{"formula": "LaYGa2", "sg": "#123", "case": "(110) surface, 5.1 Å film", "xc": "GGA-PBEsol", "density of states within about 0.2 eV of the Fermi level [states/eV per atom]": 0.822}
{"formula": "VCu5Al2", "sg": "#47", "case": "neutral vanadium monovacancy (v_V), 32-atom cell, from the pure elements", "xc": "r²SCAN", "formation energy [eV]": 0.91}
{"formula": "Cr3Al4", "sg": "#139", "case": "(100) surface, 4.5 Å film", "xc": "AM05", "remark": "doubtful", "density of states within about 0.2 eV of the Fermi level [states/eV per atom]": 0.613, "spin polarisation near the Fermi level [%]": -15.84, "largest spin moment on one atom [μB]": 3.860}
{"formula": "Rb", "sg": "#139", "case": "(001) surface, 5.3 Å film", "xc": "GGA-PBEsol", "surface energy [J/m2]": 0.11}